DFT (r2SCAN) run on Ti4PdAu (P4/mmm) finished: unit-cell parameter a = 3.066 Å, unit-cell edge length c = 10.52 Å, ρ_calc = 8.310 g/cc, average distance from each atom to its closest neighbor = 2.771 Å, average distance d_avg from Ti to the 13 nearest atoms = 2.921 Å
DFT (r2SCAN) run on BaPt2In (R-3m) finished: unit-cell parameter a = 4.663 Å, unit-cell edge length c = 16.54 Å, ρ_calc = 10.28 g/cc, average distance from each atom to its closest neighbor = 2.852 Å, shortest interatomic contact = 2.731 Å
DFT (r2SCAN) run on L12 NbRu3, Li at the Nb position (Li(Nb)), on 1 of 8 sublattice sites finished: unit-cell parameter a = 3.858 Å, average distance from the dopant site to its 12 nearest neighbors = 2.670 Å, ΔV/V (per-atom volumes) = -1.026 %
DFT (r2SCAN) run on kesterite Cu2ZnSnSe4, Ni at the Sn position (Ni(Sn)), on 1 of 5 sublattice sites finished: unit-cell parameter a = 5.655 Å, unit-cell edge length c = 11.31 Å, average distance from the dopant site to its 4 nearest neighbors = 2.355 Å, ΔV/V (per-atom volumes) = -2.169 %
DFT (r2SCAN) run on Nb6MoSn (Pm-3), Pb substituting for Sn, 1 in 4 finished: unit-cell parameter a = 5.258 Å, average distance from the dopant site to its 12 nearest neighbors = 2.984 Å, ΔV/V (per-atom volumes) = 0.375 %
DFT (r2SCAN) run on kesterite Cu2ZnGeS4 (I-4, no. 82), P at the Zn position (P(Zn)), on 1 of 5 sublattice sites finished: unit-cell parameter a = 5.287 Å, unit-cell edge length c = 10.75 Å, average distance from the dopant site to its 4 nearest neighbors = 2.520 Å, ΔV/V (per-atom volumes) = 1.365 %
r2SCAN+D3(BJ) run on TiHf2TaSe8 (C2/m) finished: unit-cell parameter a = 13.89 Å, lattice constant b = 3.626 Å, unit-cell edge length c = 12.60 Å
DFT (r2SCAN) run on orthorhombic Cu2ZnSiS4 (Pmn21, no. 31), Pb at the Cu position (Pb(Cu)), on 1 of 8 sublattice sites finished: unit-cell parameter a = 7.298 Å, lattice constant b = 6.607 Å, unit-cell edge length c = 6.222 Å, average distance from the dopant site to its 4 nearest neighbors = 2.821 Å, ΔV/V (per-atom volumes) = 4.669 %